DFT results

LaRe2B2 (I4/mmm) was studied in PBEsol, where its E_form equals -0.14 eV atom⁻¹.
Within r2SCAN+rVV10, PbSrNBr (R3m, #160) is found to have an E_form of -1.07 eV atom⁻¹.
V9W4 (R-3m, #166) was studied in PET-OMat-S (machine-learned potential), where its E_form equals -0.01 eV atom⁻¹.
Within rVV10, PbSi5Se8 (C2/m, #12) is found to have an E_form of -0.07 eV atom⁻¹.